r²SCAN+rVV10 predicts that a surface Ru atom (bonded to 9 Ru, and to I of the adsorbate; 1.2 Å below the adsorbate-free surface's top heavy atom; one of 5 alike) beside reacted TiI4 (split into ITi (on O and Ru) and 3 × I (on Ru)) on Ru(0001) slab with an ordered (2×2) overlayer of O adatoms in threefold hcp positions (¼ monolayer) (θ = 0.99 nm⁻²) (remark: other products may be lower) has a shortest Ru–Ru bond length of 2.55 Å, an upper end of the Ru–Ru bond-length range of 2.76 Å and a bond length between surface Ru and adsorbate I of 2.76 Å.